DFT results

Task: estimate the r2SCAN+rVV10 result for Rb<sub>2</sub>S<sub>3</sub>V [#63].
Answer: average partial charge on rubidium by Bader partitioning 0.82 e, average partial charge on vanadium by Bader partitioning 1.59 e and average partial charge on sulfur by Bader partitioning -1.08 e

Q: What does r2SCAN+rVV10 give for Ga2Te2ICl [Cm]?
A: The principal EFG component V<sub>zz</sub> at the I site is 66.2 ×10²¹ V/m², the I quadrupolar asymmetry parameter η<sub>Q</sub> is 0.11, the absolute value of the nuclear quadrupole coupling constant of iodine is 1101 MHz, the frequency of the uppermost I NQR line is 329 MHz, the principal EFG component V<sub>zz</sub> at the Cl site is 18.9 ×10²¹ V/m² and the Cl quadrupolar asymmetry parameter η<sub>Q</sub> is 0.00.

Q: What does r²SCAN give for Al<sub>5</sub>CaPt [#123]?
A: The imaginary part of the interband dielectric function at 3 eV is 13 and the imaginary part of the interband dielectric function at 5 eV is 8.2.

Task: estimate the r2SCAN+rVV10 result for K<sub>2</sub>MgTe<sub>4</sub>U [#10].
Answer: spontaneous magnetization 0.085 T and electron spin polarisation at ε<sub>F</sub> 100 %